With HSE, we obtain for Zn2GeTe4 in I-4 a calculated smallest valence-to-conduction band separation at the same k-point of 1.22 eV, a ρ_calc of 5.56 g/cm3 and an energy relative to the most stable decomposition products of 23 meV atom⁻¹.

With r²SCAN, we obtain for AlTaO4 in C2/m, monoclinic a calculated smallest valence-to-conduction band separation at the same k-point of 4.98 eV.

With Boltzmann equation in r2SCAN, with Sc's mass set to 178.5, we obtain for ordered Sc1.5Al0.5N in P6_3/mmc, hexagonal (temperature: 300, mass of: Sc, mass: 178.5) (remark: without scattering by electrons; metallic, and in good metals electrons carry most of the heat; the lattice part leaves out scattering by electrons, so may be too high) a b-direction κph at 300 K from the Peierls–Boltzmann equation at the r²SCAN level, with one element assigned a different atomic mass of 8.59 W m-1 K-1 and a c-axis lattice thermal conductivity at 300 K from the Boltzmann transport equation in r2SCAN with the atomic mass of one element altered of 4.17 W m-1 K-1.

Calculations on a (210) slab of Nb3Ga2 in P4/mbm, tetragonal with r²SCAN yield an E_vac − EF of 4.22 eV.

With r2SCAN, for the best-conducting or the mean polarisation, we obtain for Sc4Zn in I4/mmm (remark: above a zero of ε1 at 1.84 eV that is too damped to count) an energy of the lowest-lying plasmon mode for the most conducting or the mean polarization of 13.10 eV.

With r²SCAN, we obtain for ordered TiIn0.8Al0.2 in P4/mmm, tetragonal (remark: the magnetic order is undecided) a largest atomic magnetic moment of 0.90 Bohr magnetons, a magnetisation μ0M of 0.00 T, a modulus of the electron spin polarization P(EF) of 0.00 % and an E(lowest non-FM order) − E(FM) of -4 meV per magnetic atom.

Calculations on Cs2AgTaTe4 in Fddd with strained cells' stresses (r2SCAN+rVV10) yield a longitudinal (P-wave) modulus fed into AMSET of 23 GPa.

Calculations on TiGeO4 in Cmmm (temperature: 300) with GGA-PBEsol yield a largest eigenvalue of the κl tensor at 300 K (Peierls–Boltzmann equation, DFT-PBEsol) of 24.32 W m-1 K-1, a directionally averaged isotopically pure lattice thermal conductivity κ_lat at 300 K from the Boltzmann transport equation with the PBEsol functional of 16.72 W m-1 K-1, a τ_4ph⁻¹/τ_tot⁻¹ of heat-carrying modes (300 K, BTE, PBEsol) of 8.0 %, a thermal-conductivity-weighted median phonon mean free path Λ50 at 300 K (Boltzmann transport, PBEsol) of 21.0 nm, a κL along a at 300 K (PBEsol, phonon BTE) of 10.65 W m-1 K-1 and a b-axis lattice thermal conductivity κ_lat at 300 K (PBEsol, phonon BTE) of 14.46 W m-1 K-1.